Hg2PoTe (P4/mmm), +3% uniaxial strain along [110], other dimensions held
functional: DFT (PBEsol)
remark: doubtful
E_strain: 7.693 meV per atom

tetragonal ordered Sr₀.₅Ca₀.₅Co₂C₂ (No. 97)
functional: r2SCAN-L
remark: doubtful: it includes the strain energy of another functional's geometry
ΔE_f: 0.1 eV atom⁻¹

trigonal CdZn₅Te₆ (cadmium zinc telluride) (No. 156)
functional: PET-OMAD-S (machine-learned potential)
cell volume per atom: 29 Å^3/atom

cubic Hf₇AlN₂ (hafnium aluminum nitride) (No. 225)
functional: DFT (r2SCAN)
ΔE_f: -0.8 eV atom⁻¹

tetragonal Rh-In compound RhIn₃ (No. 136), at 2 GPa
functional: DFT (PBEsol)
near-Fermi-level density of states (DOS, window half-width ≈ 0.4 eV): 0.291 states/eV per atom

SrHfN2O8 (P-3)
functional: RPA@r2SCAN
ΔE_f: -1.3 eV atom⁻¹

orthorhombic ordered Ba₀.₅Sr₀.₅NiZnGe₂ (No. 21), at 4 GPa
functional: hybrid DFT (HSE06)
calculated bandgap energy: 0.0 eV

Sr2Ge3Se8 (C2/m)
functional: DFT (LDA)
near-Fermi-level density of states (DOS, window half-width ≈ 0.4 eV): 0.313 states/eV per atom